Within r2SCAN meta-GGA, Co2Ni3Pt3Al4 (space group Pm) (at a pressure of 15 GPa) is found to have a D(E) averaged from about 0.4 eV below to about 0.4 eV above EF of 0.583 states/eV per atom, a degree of spin polarisation around EF of -29.45 % and a largest local spin magnetic moment μ_spin of 1.651 Bohr magnetons.
Within OFR2, Al2W2O7 (space group C2/m) is found to have a D(E) averaged from about 0.4 eV below to about 0.4 eV above EF of 0.258 states/eV per atom.
Within DFT (PBEsol), Co3Ga2Al (space group I4/mmm) is found to have a D(E) averaged from about 0.4 eV below to about 0.4 eV above EF of 0.585 states/eV per atom.
Nb3Mn8Zn (space group P3m1) was studied in r2SCAN meta-GGA (remark: doubtful: the average over energy may be far from the value at the Fermi level itself, and can even change the other way), where its D(E) averaged from about 0.4 eV below to about 0.4 eV above EF equals 1.063 states/eV per atom.
Within WC, CuAl2O4 spinel (uniaxial strain ∥ [001]: +1%) is found to have a D(E) averaged from about 0.4 eV below to about 0.4 eV above EF of 0.478 states/eV per atom, a degree of spin polarisation around EF of -67.27 % and a largest local spin magnetic moment μ_spin of 0.618 Bohr magnetons.
CoSeS (space group Pmn2_1) (AFM stacking of FM (110) layers) was studied in optPBE-vdW, where its D(E) averaged from about 0.4 eV below to about 0.4 eV above EF equals 0.754 states/eV per atom and its largest local spin magnetic moment μ_spin equals 0.001 Bohr magnetons.
CrAg3 (space group I4/mmm) was studied in mBEEF, where its D(E) averaged from about 0.4 eV below to about 0.4 eV above EF equals 0.281 states/eV per atom and its largest local spin magnetic moment μ_spin equals 4.064 Bohr magnetons.
NbS2 (space group P-6m2) was studied in GFN1-xTB (tight binding) (remark: doubtful: it relaxed to a cell whose proportions differ from the given one's by over 8%), where its D(E) averaged from about 0.4 eV below to about 0.4 eV above EF equals 1.008 states/eV per atom.
ordered Hf2.5Zr0.5Se4 (space group P1) (uniaxial strain ∥ [001]: +0.5%) was studied in r2SCAN meta-GGA, where its D(E) averaged from about 0.4 eV below to about 0.4 eV above EF equals 0.450 states/eV per atom, its total energy per atom referenced to zero strain equals 0.205 meV per atom and its uniaxial stress (+ tensile, − compressive) equals 0.546 GPa.
Ba3FeSb2O6 (space group P-3m1) was studied in rMS-RPBEl, where its D(E) averaged from about 0.4 eV below to about 0.4 eV above EF equals 0.391 states/eV per atom, its degree of spin polarisation around EF equals -46.13 % and its largest local spin magnetic moment μ_spin equals 3.707 Bohr magnetons.
Within rVV10, Pd3TaTeSe7 (space group Pm) (in the Pt3TaTeSe7 lattice) is found to have a D(E) averaged from about 0.4 eV below to about 0.4 eV above EF of 0.469 states/eV per atom.
Within DFT (PBEsol), LaPdZn (space group Pnma) (uniaxially strained by +2% along [001], zero transverse strain) is found to have a D(E) averaged from about 0.4 eV below to about 0.4 eV above EF of 0.651 states/eV per atom, a total energy per atom referenced to zero strain of 2.803 meV per atom and a uniaxial stress (+ tensile, − compressive) of 2.177 GPa.
Within DFT (PBEsol), Bi8O8Te3S (space group P4/mmm) (+1.5% shear deformation between [110] and [001]) is found to have a D(E) averaged from about 0.4 eV below to about 0.4 eV above EF of 0.043 states/eV per atom, a total energy per atom referenced to zero strain of 0.310 meV per atom and a tangential stress of 0.346 GPa.
TiSe2 (space group Pnma) was studied in TM, where its D(E) averaged from about 0.4 eV below to about 0.4 eV above EF equals 0.280 states/eV per atom.
Ag2ZnAsSeS3 (space group Cm) (Cm-ordered, unlike-pair fraction 67%) was studied in r2SCAN meta-GGA, where its D(E) averaged from about 0.4 eV below to about 0.4 eV above EF equals 0.280 states/eV per atom and its energy relative to the P1 ordering equals 13.68 meV per atom.
Within SOGGA, CaIrRhO6 (space group P-31m) (in the SrIrRhO6 lattice) is found to have a D(E) averaged from about 0.4 eV below to about 0.4 eV above EF of 0.740 states/eV per atom, a degree of spin polarisation around EF of 5.46 % and a largest local spin magnetic moment μ_spin of 0.691 Bohr magnetons.